Formula, Symmetry, System, Functional, Remark, Substitution energy E_sub [eV]
Ag5Cu, "P-3m1, No. 164", "point defect Li_Cu, on 1 of 4 sublattice sites", MACE-MPA-0 (machine-learned potential), -, -0.81
NaHF2, "Pnnm, No. 58", "point defect Mg_Na, on 1 of 8 sublattice sites", DFT-HSE06, doubtful: it includes the strain energy of another functional's geometry, 2.13